First-principles data

## NbCrCo [Imma], at 6 GPa
BEEF-vdW results
density of electronic states g(E) within roughly 0.2 eV on either side of the Fermi level: 1.406 states/eV per atom

## YIrNiP2 [I-4m2]
DFT-PBEsol results
density of electronic states g(E) within roughly 0.2 eV on either side of the Fermi level: 0.632 states/eV per atom
arithmetic mean of the Voigt and Reuss shear moduli: 48.14 GPa
polycrystalline Young's modulus (Hill): 132.1 GPa
elastic stiffness c11: 257.4 GPa
elastic stiffness c12: 91.48 GPa
elastic stiffness c13: 147.1 GPa